PBE run on Sr2PdZnSi6 (Cm), at 5 GPa finished: longest Si–X distance (X = first-shell neighbor) = 2.508 Å, dilatation ΔV/V = -5.583 %